Simulation summary

[r²SCAN+rVV10 with HSE06 band edges] film of cubic Cu3VS4(110) on tetragonal CuInS2(110): hole barrier from Cu3VS4 into CuInS2 = 0.204 eV, electron barrier from CuInS2 into Cu3VS4 = 1.02 eV
[r²SCAN+rVV10] P21/c Ca3WO6(10-1) on P42/mnm SnO2(100): shortest interatomic distance across the interface = 1.99 angstrom
[HSE06 with spin–orbit coupling] junction between In0.8125Al0.1875Sb and In0.625Al0.375Sb on a (001) In0.625Al0.375Sb substrate: electron barrier from In0.8125Al0.1875Sb into In0.625Al0.375Sb = 0.193 eV, hole barrier from In0.8125Al0.1875Sb into In0.625Al0.375Sb = 0.118 eV, calculated E_g(In0.8125Al0.1875Sb) = 0.447 eV, calculated E_g(In0.625Al0.375Sb) = 0.759 eV
[DFT-r2SCAN] MnCoAl intermetallic in #107, (110) surface plane: WF = 4.60 eV
[r²SCAN+rVV10] tetragonal BaCu2O2(001)/cubic CdS(100): work of separation = 1.36 J/m², shortest interatomic distance across the interface = 2.09 angstrom, interface dipole potential = -1.46 eV
[r²SCAN+rVV10 with HSE06 band edges] film of tetragonal TlInTe2(110) on tetragonal SnO2(110): hole barrier from TlInTe2 into SnO2 = 3.21 eV, electron barrier from SnO2 into TlInTe2 = 1.27 eV
[r²SCAN+rVV10] bcc Ta(110)/monoclinic Zn2V2O7(110): shortest interatomic distance across the interface = 2.01 angstrom, interface dipole potential = -0.0465 eV
[r²SCAN+rVV10] tetragonal Si3Ge(112) [diamond structure (110)]/cubic ZnS(110): work of separation = 2.00 J/m², shortest interatomic distance across the interface = 2.25 angstrom, interface dipole potential = 0.467 eV
[r²SCAN+rVV10] orthorhombic RuSb2(101)/tetragonal SnO2(100), fit 2: work of separation = 1.25 J/m², shortest interatomic distance across the interface = 2.02 angstrom, interface dipole potential = -0.966 eV
[r²SCAN+rVV10 with HSE06 band edges] film of PbFCl-type BaHBr(001) on cubic InAs(110): hole barrier from BaHBr into InAs = -1.31 eV, electron barrier from InAs into BaHBr = 2.48 eV
[r²SCAN+rVV10] vertical YOBr/In2Se3-down heterostructure of monolayers: interlayer binding energy = 10.7 meV/Å², interfacial distance = 3.51 angstrom, interface dipole energy = -0.0614 eV
[r²SCAN+rVV10] HfO2(101) (tetragonal zirconia structure) with a Sn(100) overlayer: film–substrate separation = 2.35 angstrom
[r²SCAN+rVV10 with HSE06 band edges] WTeS on MoSeTe: electron barrier from MoSeTe into WTeS = -0.893 eV
[r²SCAN+rVV10] Cu2BeGeSe4 in #121: work of adhesion to Ag(111) (r2SCAN+rVV10) = 1.29 J/m², wetting ratio W_ad/2γ with Ag(111) (r²SCAN+rVV10) = 0.55
[r²SCAN+rVV10 with HSE06 band edges] vertical MoS2/Mo0.75W0.25Se2 heterostructure of monolayers (remark: this method failed a lab check: barrier for holes): hole barrier from Mo0.75W0.25Se2 into MoS2 = 0.705 eV
[r²SCAN+rVV10 with HSE06 band edges] P4/mmm Ba2Nb5O9(001) on 6H SiC(10-10) (remark: this method failed a lab check: a barrier's change between two metals on one substrate): electron barrier height = 1.67 eV, hole barrier height = 1.25 eV